Relaxed structures from a DFT study of a regular Si-O bond near the interface of amorphous SiO2 on β-Ga2O3(-201)

They can include metastable forms and reference structures, such as a clean host or a free molecule. Learned potentials proposed many of the starting structures, and made any amorphous part.

A reaction's end (Ga60HO156Si33, net moment 1 μB), relaxed in r2SCAN:
250
Lattice="10.5862 0 0 0.3246 10.5813 0 0 0 27.0751" pbc="T T T"
Ga 4.099 6.846 0.312
Ga 7.997 0.599 0.383
Ga 10.266 2.894 0.653
Ga 1.762 4.768 0.698
O 9.787 1.11 0.845
O 3.516 5.171 0.845
O 5.825 7.181 0.906
O 8.051 9.399 0.9
O 1.431 3.031 1.124
O 8.97 6.544 1.062
O 2.073 0.332 1.227
Ga 6.378 8.845 1.334
O 10.766 8.889 1.271
O 6.943 1.646 1.42
O 3.034 8.006 1.392
O 4.119 2.383 1.484
O 6.297 4.479 1.464
O 5.135 10.117 1.53
O 9.071 3.866 1.582
O 0.834 5.983 1.693
Ga 4.561 4.093 2.222
Ga 0.156 0.08 2.287
Ga 7.444 3.241 2.317
Ga 6.587 6.109 2.333
Ga 9.038 8.458 2.275
Ga 5.319 1.216 2.351
Ga 2.478 2.097 2.414
Ga 1.48 7.549 2.441
Ga 3.528 9.611 2.429
Ga 9.695 5.464 2.548
O 7.206 7.998 2.982
O 0.793 1.525 3.321
O 1.71 9.316 3.338
O 9.528 10.053 3.268
O 2.983 3.681 3.407
O 5.081 5.68 3.391
O 10.045 7.287 3.423
O 3.491 0.746 3.469
O 5.785 2.876 3.466
O 7.955 5.312 3.456
O 6.369 0.097 3.643
O 8.536 2.276 3.662
O 0.136 4.379 3.739
O 4.543 8.537 3.682
O 2.323 6.534 3.796
Ga 8.037 0.603 4.178
Ga 10.231 2.682 4.21
Ga 1.848 4.817 4.246
Ga 4.049 6.872 4.273
Ga 6.202 9.04 4.269
Ga 1.539 9.422 5.234
Ga 3.411 0.936 5.314
Ga 5.59 3.082 5.273
Ga 7.77 5.225 5.301
Ga 9.933 7.321 5.292
O 5.093 1.407 5.883
O 7.28 3.553 5.873
O 9.46 5.649 5.898
O 1.026 7.77 5.861
O 3.214 9.838 5.854
O 0.048 0.041 6.011
O 6.575 6.419 6.019
O 8.719 8.513 5.989
O 7.886 0.716 6.055
O 2.252 2.145 6.081
O 10.09 2.812 6.079
O 4.432 4.258 6.082
O 1.676 4.915 6.107
O 3.846 7.029 6.113
O 6.013 9.165 6.09
Ga 9.386 10.04 7.038
Ga 6.094 0.36 7.128
Ga 0.695 1.56 7.088
Ga 8.298 2.459 7.078
Ga 2.891 3.668 7.123
Ga 10.504 4.544 7.113
Ga 5.049 5.79 7.106
Ga 2.079 6.665 7.089
Ga 7.195 7.923 7.105
Ga 4.23 8.799 7.123
O 9.495 1.218 8.088
O 3.271 5.412 8.123
O 0.535 6.079 8.135
O 5.443 7.546 8.097
O 2.68 8.198 8.117
O 7.613 9.676 8.082
O 4.855 10.352 8.122
O 6.776 1.875 8.18
O 1.099 3.312 8.16
O 8.949 3.946 8.177
O 10.406 8.953 8.249
O 1.699 0.488 8.322
O 6.095 4.721 8.322
O 8.243 6.816 8.292
O 3.917 2.611 8.378
Ga 9.935 7.279 8.829
Ga 7.773 5.148 8.912
Ga 1.508 9.392 8.858
Ga 3.376 0.942 8.974
Ga 5.594 3.065 8.97
Ga 9.331 1.347 9.929
Ga 7.415 9.824 9.948
Ga 0.94 3.426 10.035
Ga 3.114 5.528 9.976
Ga 5.256 7.673 9.958
O 6.979 8.096 10.405
O 9.138 10.253 10.407
O 4.808 5.971 10.475
O 0.398 1.773 10.584
O 2.621 3.878 10.611
O 9.808 7.314 10.682
O 4.169 8.922 10.679
O 1.306 9.433 10.693
O 5.961 0.371 10.814
O 3.139 1.144 10.787
O 5.599 3.242 10.828
O 7.648 5.205 10.786
O 2.012 6.776 10.761
O 10.338 4.578 10.92
O 8.299 2.291 11.264
Ga 7.964 7.043 11.607
Ga 10.207 9.176 11.603
Ga 0.477 6.183 11.685
Ga 2.681 8.37 11.742
Ga 5.725 4.927 11.808
Ga 1.476 0.693 11.894
Ga 6.41 1.842 11.972
Ga 3.537 2.8 12.005
Ga 8.756 4.138 11.985
Ga 4.65 10.454 11.952
O 8.634 8.655 12.463
O 6.357 6.48 12.631
O 10.371 0.163 12.651
O 2.926 10.002 12.691
O 4.751 1.59 12.788
O 4.185 4.42 12.841
O 0.682 7.872 12.824
Ga 9.114 1.405 12.934
O 1.923 2.296 12.919
O 8.964 5.96 12.947
O 1.407 5.144 12.989
O 3.637 7.287 13.007
O 6.967 3.705 13.165
O 5.681 9.379 13.178
O 7.464 0.753 13.346
O 9.672 3.103 13.344
Ga 7.459 9.521 13.533
Ga 3.072 5.686 13.582
Ga 0.836 3.526 13.717
Ga 5.37 7.641 13.719
Si 8.396 6.592 14.418
Si 0.538 7.891 14.456
O 7.36 7.861 14.524
Si 6.976 3.888 14.822
O 1.621 6.82 15.012
O 9.75 7.258 15.047
O 0.879 9.374 14.97
O 7.788 5.27 15.164
O 0.742 4.153 15.435
O 4.826 7.256 15.414
O 7.641 2.57 15.512
O 5.489 4.002 15.493
O 9.27 0.44 15.575
O 3.128 5.171 15.649
Si 1.481 5.473 15.935
Si 0.484 10.47 16.086
O 1.171 1.15 16.287
Si 8.108 1.289 16.37
O 3.237 2.81 16.422
Si 4.173 4.12 16.403
Si 4.885 8.063 16.766
O 3.974 9.435 16.826
O 6.873 0.361 16.875
H 2.182 7.954 17.006
O 6.416 8.491 17.155
Si 2.125 2.023 17.295
O 0.893 5.899 17.351
O 0.435 9.637 17.458
O 8.908 1.742 17.69
O 4.472 4.612 17.924
O 4.273 7.194 18.013
Si 6.778 9.813 18.002
O 3.044 1.095 18.224
O 8.073 4.153 18.18
O 1.287 2.964 18.323
Si 3.839 10.151 18.288
Si 10.748 6.281 18.747
O 9.128 6.44 18.709
Si 4.863 5.934 18.816
O 6.465 6.14 18.83
O 5.392 10.159 18.834
Si 8.435 2.733 18.855
Si 1 9.232 18.923
O 8.027 9.558 19.013
Si 7.89 5.472 19.106
O 2.593 9.473 19.108
O 0.753 7.675 19.256
O 7.071 2.187 19.551
Si 0.61 3.462 19.722
O 0.535 5.077 19.742
O 9.702 2.846 19.849
O 10.585 10.102 19.875
O 4.282 5.909 20.327
Si 9.027 9.81 20.274
O 7.902 4.978 20.646
O 8.124 0.466 21.117
Si 6.947 1.554 21.051
O 1.39 3.065 21.056
O 5.501 0.871 21.291
O 9.1 8.56 21.307
O 3.317 10.281 21.721
Si 4.382 5.598 21.933
Si 7.294 4.357 22.019
O 3.543 2.302 22.146
O 7.319 2.739 22.079
Si 4.136 0.819 22.161
O 5.729 4.733 22.152
Si 2.335 3.339 22.333
O 3.025 4.8 22.341
O 0.883 8.787 22.543
Si 9.82 8.66 22.766
Si 2.161 9.78 22.816
O 4.506 6.883 22.917
O 8.258 4.921 23.176
O 1.185 0.59 23.287
O 9.278 10.012 23.498
O 9.309 7.351 23.576
O 4.534 0.532 23.701
O 1.479 3.094 23.715
O 3.059 9.196 24.023
Si 8.26 6.225 24.135
O 6.721 6.64 24.256
Si 0.929 1.72 24.391
Si 5.213 7.19 24.379
O 5.529 8.773 24.634
Si 4.4 9.899 24.646
O 9.937 1.604 24.747
Si 9.001 0.248 24.893
O 8.711 5.803 25.611
O 4.272 6.694 25.582
O 7.683 0.732 25.662
O 1.684 1.419 25.808
O 9.926 9.697 25.91
O 4.086 10.459 26.133
O 0.232 7.227 26.309
O 1.804 9.37 26.333
Si 2.262 0.163 26.672
O 10.709 4.632 26.714
Si 0.371 8.777 26.696
Si 9.785 6.039 26.771

A reaction's end (Ga60HO156Si33, net moment 1 μB), relaxed in r2SCAN:
250
Lattice="10.5862 0 0 0.3246 10.5813 0 0 0 27.0751" pbc="T T T"
Ga 4.101 6.841 0.295
Ga 7.994 0.589 0.389
Ga 10.262 2.885 0.637
Ga 1.764 4.761 0.668
O 9.787 1.099 0.829
O 3.521 5.16 0.808
O 5.83 7.169 0.88
O 8.056 9.385 0.884
O 1.43 3.026 1.098
O 8.978 6.546 1.059
O 2.068 0.334 1.216
Ga 6.382 8.832 1.318
O 10.77 8.882 1.256
O 6.942 1.642 1.412
O 6.303 4.47 1.447
O 3.037 7.998 1.371
O 4.12 2.374 1.464
O 5.139 10.106 1.506
O 9.075 3.86 1.569
O 0.84 5.973 1.67
Ga 4.564 4.085 2.201
Ga 0.159 0.07 2.278
Ga 5.317 1.206 2.337
Ga 7.448 3.236 2.309
Ga 6.593 6.099 2.317
Ga 9.043 8.441 2.261
Ga 2.479 2.092 2.396
Ga 1.486 7.536 2.426
Ga 3.536 9.599 2.412
Ga 9.704 5.453 2.538
O 7.211 7.98 2.962
O 0.8 1.52 3.302
O 1.721 9.304 3.32
O 9.531 10.039 3.25
O 3.501 0.735 3.447
O 2.988 3.676 3.383
O 7.963 5.296 3.443
O 5.083 5.671 3.369
O 10.062 7.273 3.411
O 5.789 2.865 3.451
O 6.37 0.084 3.627
O 8.539 2.267 3.65
O 0.143 4.373 3.732
O 4.55 8.529 3.669
O 2.328 6.526 3.785
Ga 8.041 0.588 4.16
Ga 10.237 2.672 4.194
Ga 1.858 4.806 4.235
Ga 4.057 6.862 4.259
Ga 6.213 9.024 4.256
Ga 1.562 9.397 5.215
Ga 3.431 0.913 5.292
Ga 5.61 3.057 5.259
Ga 7.791 5.202 5.287
Ga 9.958 7.299 5.279
O 3.233 9.819 5.85
O 5.108 1.386 5.879
O 7.294 3.534 5.872
O 9.476 5.633 5.902
O 1.047 7.751 5.867
O 0.072 0.015 5.993
O 7.901 0.691 6.04
O 6.598 6.393 6.019
O 8.743 8.487 5.986
O 2.275 2.122 6.063
O 10.107 2.795 6.066
O 4.452 4.233 6.071
O 1.7 4.897 6.1
O 3.867 7.01 6.105
O 6.03 9.143 6.083
Ga 9.411 10.017 7.013
Ga 6.115 0.333 7.114
Ga 0.72 1.533 7.058
Ga 8.321 2.432 7.061
Ga 2.916 3.64 7.103
Ga 10.528 4.52 7.1
Ga 5.072 5.763 7.086
Ga 2.106 6.644 7.085
Ga 7.22 7.9 7.089
Ga 4.252 8.779 7.112
O 9.526 1.186 8.062
O 1.128 3.283 8.139
O 3.308 5.39 8.121
O 0.566 6.05 8.14
O 5.469 7.523 8.093
O 2.713 8.172 8.127
O 7.634 9.647 8.077
O 4.881 10.321 8.134
O 6.806 1.838 8.175
O 8.974 3.916 8.18
O 1.716 0.474 8.325
O 6.1 4.702 8.334
O 8.253 6.803 8.314
O 10.421 8.941 8.257
O 3.931 2.594 8.385
Ga 9.959 7.256 8.803
Ga 1.531 9.373 8.841
Ga 7.788 5.119 8.892
Ga 3.397 0.92 8.966
Ga 5.623 3.026 8.956
Ga 9.359 1.335 9.893
Ga 5.295 7.653 9.935
Ga 7.434 9.811 9.929
Ga 0.974 3.387 10.001
Ga 3.181 5.486 9.965
O 7.002 8.086 10.448
O 9.151 10.249 10.421
O 4.854 5.97 10.533
O 0.42 1.75 10.601
O 2.633 3.863 10.63
O 9.856 7.291 10.679
O 4.229 8.88 10.732
O 1.342 9.395 10.691
O 5.98 0.327 10.836
O 3.158 1.116 10.797
O 5.631 3.196 10.818
O 7.654 5.19 10.795
O 2.084 6.733 10.781
O 10.379 4.551 10.9
O 8.323 2.269 11.254
Ga 0.527 6.144 11.632
Ga 8.029 7.024 11.578
Ga 10.234 9.174 11.572
Ga 2.708 8.348 11.726
Ga 5.805 4.888 11.803
Ga 1.509 0.682 11.913
Ga 8.808 4.09 11.928
Ga 6.431 1.807 11.975
Ga 3.577 2.744 11.971
Ga 4.692 10.418 11.964
O 8.709 8.598 12.493
O 10.407 0.135 12.657
O 2.959 9.969 12.709
O 4.775 1.541 12.803
O 4.245 4.35 12.78
O 6.43 6.439 12.768
O 0.754 7.839 12.835
Ga 9.138 1.382 12.881
O 8.982 5.903 12.919
O 1.952 2.303 12.958
O 1.374 5.18 13.06
O 3.6 7.247 13.075
O 6.962 3.642 13.165
O 5.743 9.345 13.244
O 7.508 0.707 13.343
O 9.694 3.08 13.329
Ga 3.105 5.559 13.498
Ga 7.539 9.474 13.569
Ga 0.838 3.525 13.739
Ga 5.324 7.631 13.669
Si 8.359 6.479 14.357
Si 0.685 7.913 14.434
O 7.584 7.864 14.652
Si 6.995 3.783 14.812
O 0.79 9.407 14.946
O 9.941 6.861 15.029
O 7.768 5.196 15.161
O 1.654 6.914 15.278
O 0.597 4.298 15.429
O 3.556 5.327 15.389
O 7.775 2.527 15.47
H 4.074 6.262 15.512
O 4.853 7.344 15.464
O 5.568 3.742 15.597
O 9.192 0.335 15.715
Si 0.535 5.823 15.827
Si 0.446 10.468 16.122
O 1.065 1.207 16.283
O 3.022 3.009 16.298
Si 4.187 4.124 16.326
Si 8.089 1.293 16.438
O 6.791 0.456 16.938
Si 4.824 8.143 16.852
O 3.866 9.464 16.863
Si 2.023 2.143 17.24
O 6.343 8.572 17.222
O 0.287 6.037 17.367
O 0.525 9.56 17.439
O 8.859 1.813 17.751
O 4.407 4.631 17.863
O 4.17 7.198 18.011
O 3.027 1.222 18.093
Si 6.703 9.909 18.053
O 1.195 3.027 18.319
O 8.098 4.275 18.259
Si 3.764 10.272 18.284
Si 4.764 5.924 18.81
O 6.359 6.166 18.828
O 5.304 10.264 18.847
Si 8.398 2.822 18.909
Si 10.556 6.397 18.9
Si 0.977 9.283 18.965
O 7.95 9.631 19.048
O 8.959 6.617 19.063
Si 7.769 5.538 19.232
O 2.548 9.621 19.156
O 0.762 7.725 19.318
O 7.028 2.283 19.601
Si 0.559 3.531 19.737
O 0.486 5.148 19.763
O 10.514 10.174 19.829
O 9.658 2.915 19.91
O 4.219 5.857 20.332
Si 8.974 9.871 20.292
O 7.704 4.971 20.728
O 1.373 3.118 21.041
O 8.081 0.525 21.136
Si 6.891 1.6 21.082
O 5.445 0.908 21.275
O 9.081 8.612 21.301
O 3.279 10.33 21.72
Si 4.306 5.616 21.962
Si 7.175 4.351 22.127
Si 4.092 0.869 22.165
O 3.501 2.356 22.154
O 7.229 2.737 22.167
Si 2.281 3.378 22.349
O 5.61 4.712 22.27
O 2.933 4.856 22.378
O 0.862 8.813 22.525
Si 9.8 8.68 22.763
Si 2.131 9.815 22.816
O 4.471 6.937 22.887
O 8.199 4.914 23.228
O 1.136 0.618 23.274
O 9.297 7.348 23.538
O 9.248 10.023 23.494
O 4.503 0.583 23.698
O 1.415 3.116 23.715
O 3.037 9.237 24.015
Si 8.236 6.252 24.141
O 6.703 6.696 24.216
Si 0.884 1.735 24.395
Si 5.191 7.235 24.354
O 5.509 8.817 24.599
Si 4.38 9.94 24.639
O 9.895 1.613 24.752
Si 8.975 0.246 24.899
O 8.684 5.854 25.62
O 4.262 6.724 25.555
O 7.654 0.71 25.667
O 1.658 1.426 25.795
O 9.927 9.69 25.886
O 4.074 10.492 26.125
O 0.236 7.228 26.29
O 1.801 9.379 26.318
Si 2.247 0.175 26.666
O 10.698 4.635 26.686
Si 0.372 8.777 26.684
Si 9.787 6.046 26.766

A reaction's end (Ga60HO156Si33, net moment 1 μB), relaxed in r2SCAN:
250
Lattice="10.5862 0 0 0.3246 10.5813 0 0 0 27.0751" pbc="T T T"
Ga 4.091 6.835 0.315
Ga 7.989 0.586 0.39
Ga 10.259 2.879 0.657
Ga 1.754 4.755 0.701
O 3.509 5.158 0.847
O 9.78 1.095 0.851
O 5.818 7.168 0.911
O 8.043 9.386 0.908
O 1.424 3.017 1.128
O 8.96 6.524 1.062
O 2.065 0.317 1.233
Ga 6.37 8.832 1.34
O 10.755 8.874 1.276
O 6.936 1.632 1.428
O 3.027 7.993 1.397
O 4.112 2.37 1.49
O 6.29 4.465 1.47
O 5.128 10.105 1.536
O 9.065 3.849 1.589
O 0.828 5.969 1.7
Ga 4.553 4.081 2.227
Ga 0.149 0.066 2.293
Ga 7.437 3.229 2.325
Ga 6.58 6.095 2.337
Ga 9.03 8.447 2.284
Ga 5.312 1.204 2.359
Ga 2.471 2.085 2.42
Ga 1.473 7.535 2.446
Ga 3.521 9.598 2.435
Ga 9.688 5.45 2.551
O 7.198 7.984 2.988
O 0.786 1.512 3.327
O 1.703 9.303 3.343
O 9.522 10.041 3.276
O 2.975 3.669 3.412
O 5.074 5.668 3.396
O 10.037 7.272 3.428
O 3.484 0.734 3.475
O 5.778 2.863 3.473
O 7.948 5.298 3.461
O 6.362 0.083 3.65
O 8.529 2.263 3.67
O 10.714 4.366 3.746
O 4.536 8.525 3.688
O 2.316 6.522 3.803
Ga 8.03 0.59 4.186
Ga 10.225 2.669 4.216
Ga 1.84 4.805 4.251
Ga 4.042 6.859 4.279
Ga 6.195 9.027 4.276
Ga 1.534 9.408 5.24
Ga 3.406 0.923 5.321
Ga 5.586 3.068 5.281
Ga 7.765 5.211 5.306
Ga 9.928 7.307 5.298
O 5.089 1.393 5.89
O 7.276 3.539 5.881
O 9.455 5.635 5.905
O 1.021 7.756 5.868
O 3.21 9.824 5.86
O 0.044 0.026 6.019
O 6.571 6.406 6.027
O 8.715 8.499 5.997
O 7.882 0.702 6.063
O 2.248 2.131 6.089
O 10.086 2.798 6.087
O 4.428 4.244 6.089
O 1.671 4.901 6.113
O 3.842 7.016 6.12
O 6.008 9.151 6.097
Ga 9.382 10.026 7.046
Ga 6.09 0.347 7.136
Ga 0.691 1.546 7.095
Ga 8.294 2.445 7.086
Ga 2.887 3.655 7.13
Ga 10.5 4.531 7.119
Ga 5.045 5.777 7.112
Ga 2.075 6.652 7.096
Ga 7.191 7.91 7.113
Ga 4.226 8.786 7.13
O 9.492 1.204 8.096
O 3.268 5.399 8.13
O 0.53 6.066 8.141
O 5.44 7.534 8.104
O 2.676 8.184 8.123
O 7.609 9.663 8.09
O 4.849 10.34 8.129
O 6.772 1.862 8.187
O 1.096 3.299 8.168
O 8.946 3.932 8.185
O 1.695 0.474 8.331
O 6.091 4.707 8.329
O 8.239 6.803 8.301
O 10.401 8.939 8.258
O 3.913 2.599 8.387
Ga 9.931 7.265 8.838
Ga 7.769 5.134 8.919
Ga 1.505 9.378 8.867
Ga 3.371 0.93 8.983
Ga 5.59 3.051 8.978
Ga 9.333 1.333 9.937
Ga 0.94 3.414 10.043
Ga 3.114 5.517 9.983
Ga 5.256 7.662 9.966
Ga 7.413 9.813 9.957
O 6.979 8.085 10.417
O 9.136 10.241 10.418
O 4.808 5.958 10.48
O 0.4 1.761 10.593
O 2.619 3.869 10.622
O 9.807 7.298 10.692
O 4.166 8.912 10.681
O 1.304 9.416 10.702
O 5.959 0.364 10.818
O 3.136 1.135 10.797
O 5.598 3.229 10.835
O 7.648 5.189 10.793
O 2.01 6.763 10.763
O 10.344 4.565 10.936
O 8.302 2.281 11.272
Ga 7.966 7.029 11.615
Ga 10.207 9.162 11.614
Ga 0.483 6.17 11.697
Ga 2.679 8.358 11.748
Ga 5.725 4.913 11.812
Ga 1.476 0.686 11.911
Ga 6.411 1.833 11.983
Ga 3.531 2.793 12.016
Ga 8.759 4.127 11.995
Ga 4.651 10.44 11.951
O 8.639 8.637 12.478
O 6.359 6.463 12.639
O 10.37 0.154 12.656
O 2.929 9.991 12.698
O 4.747 1.576 12.792
O 4.187 4.408 12.85
O 0.686 7.848 12.833
Ga 9.113 1.396 12.935
O 1.918 2.294 12.937
O 1.409 5.145 13.019
O 8.958 5.938 12.955
O 3.639 7.272 13.001
O 6.961 3.676 13.175
O 5.69 9.358 13.169
O 7.466 0.737 13.348
O 9.673 3.091 13.359
Ga 7.464 9.504 13.549
Ga 3.083 5.676 13.601
Ga 0.833 3.527 13.743
Ga 5.37 7.627 13.72
Si 8.392 6.565 14.429
O 7.363 7.841 14.539
Si 0.541 7.874 14.467
Si 6.965 3.855 14.833
O 0.853 9.372 14.947
H 4.742 0.763 15.073
O 1.648 6.852 15.065
O 9.759 7.216 15.051
O 7.773 5.243 15.17
O 4.8 7.233 15.401
O 7.635 2.538 15.524
O 5.474 3.958 15.503
O 0.723 4.18 15.455
O 9.228 0.375 15.616
O 3.126 5.146 15.653
Si 1.488 5.487 15.956
Si 0.461 10.431 16.095
O 1.111 1.141 16.293
Si 8.079 1.254 16.392
O 3.196 2.785 16.432
Si 4.155 4.079 16.41
Si 4.819 8.027 16.763
O 3.866 9.364 16.846
O 6.835 0.343 16.902
O 6.344 8.476 17.154
Si 2.077 2.001 17.301
O 0.933 5.93 17.381
O 0.487 9.545 17.437
O 8.882 1.711 17.71
O 4.459 4.558 17.934
O 4.209 7.128 17.989
Si 6.719 9.788 18.01
O 2.976 1.049 18.223
O 8.05 4.13 18.175
O 1.251 2.946 18.334
Si 3.776 10.107 18.297
O 9.108 6.416 18.686
Si 4.837 5.897 18.808
O 6.439 6.124 18.803
Si 10.73 6.265 18.757
O 5.33 10.134 18.832
Si 8.406 2.715 18.863
Si 0.97 9.2 18.943
O 7.963 9.521 19.026
Si 7.865 5.457 19.09
O 2.558 9.429 19.154
O 0.714 7.654 19.303
O 7.035 2.179 19.555
Si 0.575 3.441 19.734
O 0.497 5.054 19.749
O 10.528 10.095 19.838
O 9.667 2.828 19.864
O 4.272 5.884 20.325
Si 8.981 9.791 20.269
O 7.867 4.973 20.634
O 8.093 0.452 21.113
Si 6.921 1.545 21.055
O 1.357 3.051 21.07
O 5.478 0.859 21.298
O 9.076 8.551 21.31
O 3.296 10.272 21.726
Si 4.364 5.582 21.934
Si 7.275 4.349 22.014
O 3.521 2.296 22.14
O 7.305 2.731 22.079
Si 4.112 0.812 22.165
O 5.709 4.715 22.161
Si 2.312 3.329 22.338
O 3.002 4.79 22.34
O 0.862 8.783 22.537
Si 9.8 8.655 22.766
Si 2.142 9.771 22.819
O 4.491 6.868 22.915
O 8.245 4.92 23.163
O 1.167 0.581 23.293
O 9.262 10.008 23.5
O 9.293 7.347 23.579
O 4.502 0.53 23.709
O 1.466 3.083 23.726
O 3.038 9.183 24.025
Si 8.247 6.215 24.133
O 6.708 6.628 24.26
Si 0.918 1.709 24.4
Si 5.199 7.18 24.376
O 5.515 8.765 24.615
Si 4.38 9.886 24.645
O 9.926 1.593 24.761
Si 8.989 0.237 24.899
O 8.703 5.786 25.606
O 4.261 6.691 25.584
O 7.671 0.718 25.67
O 1.677 1.403 25.814
O 9.913 9.68 25.91
O 4.075 10.434 26.139
O 10.806 7.211 26.313
O 1.79 9.355 26.34
Si 2.252 0.145 26.679
O 10.699 4.617 26.718
Si 0.357 8.762 26.7
Si 9.773 6.022 26.771
